Calculated properties

compound, system, method, remark, ⁷¹Ga quadrupolar coupling constant C_Q [MHz]
Ga-Zn-O in the amorphous phase (Ga:Zn at. ratio 5:1), "Ga atom (bonded to 4 O at 1.82 to 1.87 Å) (the lower in coupling of 2 such), quenched, defect-free, sample ID 7", r²SCAN with semicore states, such values missed their lab check; a learned potential made the glass, -12.0